DFT results

According to TPSS, C2K2Pt [P-3m1] (remark: doubtful: it includes the strain energy of another functional's geometry) has a formation energy of -0.12 eV per atom.
According to rSCAN, scheelite-type O4PbW [I41/a] (remark: doubtful: it includes the strain energy of another functional's geometry) has a formation energy of -2.10 eV per atom. In the lab, it shows a formation enthalpy of -1121 kJ/mol (298 K).
According to DFT (LDA), AlAs2Ga2Sb [P3m1] (remark: doubtful: it includes the strain energy of another functional's geometry) has a formation energy of -0.26 eV per atom.
At the SevenNet-l3i5 (machine-learned potential) level, Fe2SSe [P4mm] (remark: doubtful: it includes the strain energy of another functional's geometry) shows a formation energy of -0.41 eV per atom.
According to MACE-MPA-0 (machine-learned potential), Pb4S2SeTe [P2/m] has a formation energy of -0.50 eV per atom.
At the DFT-PBEsol level, C40 Si2Ta shows a formation energy of -0.58 eV per atom. Experiment gives it a formation enthalpy of -27.9 kcal/mol (298 K).
At the MACE-MPA-0 (machine-learned potential) level, CoFe2Rh [Cmcm] shows a formation energy of -0.03 eV per atom.
At the PET-OMAD-S (machine-learned potential) level, ThCr2Si2-type As2BaRh2 shows a formation energy of -0.82 eV per atom.
According to DFT-r2SCAN, normal spinel Mg2O4Sn (remark: doubtful: it includes the strain energy of another functional's geometry) has a formation energy of -2.54 eV per atom.
At the AM05 level, C6NbTa2Ti3 [P2/m] (remark: doubtful: it includes the strain energy of another functional's geometry) shows a formation energy of -0.81 eV per atom.
At the DFT-PBEsol level, Co2Ga3Ir [P4/mmm] shows a formation energy of -0.35 eV per atom.
According to optB88-vdW, Janus PtSSe [P3m1] (remark: doubtful: it relaxed to a cell whose proportions differ from the given one's by over 8%) has a formation energy of -0.46 eV per atom.